an N vacancy with added H near the interface of Si3N4 on Si(001), 2.1 Å into the amorphous Si3N4 from interface 1 by HSE06 (remark: one site in one model; one charge is only metastable; the passivant doesn't stay bonded at the defect; the defect moves or rebonds away from this site; this method missed its lab check) => thermodynamic transition level ε(+2/+1) relative to the Si valence band maximum 1.20 eV
Si vacancy near the HfSiO₄/Si(001) interface, 3.1 Å deep in Si, interface 1, top HfSiO₄/Si(001) interface by r2SCAN (remark: one site in one model; one charge is only metastable; includes a wider rearrangement of the stack; the defect moves or rebonds away from this site; the same calculation in HSE06 missed its lab check) => thermodynamic transition level ε(0/-1) relative to the Si valence band maximum 1.03 eV
Pt on Si's site near the interface of SiO2 on Si(001) (model 3), 3.4 angstroms inside the silicon from interface 1 by HSE06 (remark: one site in one model) => thermodynamic transition level ε(0/-1) relative to the Si valence band maximum 0.85 eV
H interstitial near the HfO₂–Si(001) interface, 0.8 Å into the amorphous HfO2 from interface 2, the lower (001) face of Si against HfO2, bonded to 1 O at charge +1, bonded to 2 Hf at charge -1 by TASK (remark: one site in one model; its depth differs with its charge; the same calculation in HSE06 missed its lab check) => thermodynamic transition level ε(+1/-1) relative to the Si valence band maximum 0.75 eV